With r2SCAN with HSE06 band edges, we obtain for a scandium antisite on the tantalum site (Sc_{Ta}) in TaScO4 in Pnc2 a ZPL of the conduction-band-to-defect transition (initial charge state -1) of 3.88 eV, a lattice reorganization energy λ (e⁻ capture, initial q = -1) of 1.14 eV, a mean energy of the phonons coupled to electron capture by a center of charge -1 of 59 meV, a lower-bound Huang-Rhys factor for capture of an electron by the defect with charge -1 of 19.3, a classical ΔEb for nonradiative electron capture at charge -1 of 1.66 eV and an emission peak energy for radiative electron capture in charge state -1 of 2.75 eV.